First-principles data

| compound | space group | functional | formation energy [eV/atom] |
|---|---|---|---|
| HfSnSe4 | P4122 | DFT (r2SCAN) | -0.9 |
| ScMn2Co4Ga | P4/mmm | revTPSS | -0.2 |